Compound & System & Functional & Remark & E$_{seg}$(La) relative to mid-slab sites (negative if the segregated site is preferred) [eV per La] \\
\hline
isolated slab with 6 metal-atom layers built from bulk P42/nmc ZrO$_2$ in the (101) orientation & indexed on a 3.6 × 3.6 × 5.2 Å cell, with 2 H2O taken up on each face, doped with 2 La for Zr and 1 O vacancy per 45 Å² cell, dopants in the second cation layer & one-shot HSE06 on r2SCAN+rVV10 orbitals and geometries & the same calculation in r2SCAN+rVV10 missed its lab check; includes a lasting rearrangement of the host & -0.222 \\